Computed values

[PBE+U] monoclinic Y3Sb3V2O14 [C2, #5]: total magnetic moment per atom = 0.00 Bohr magnetons per atom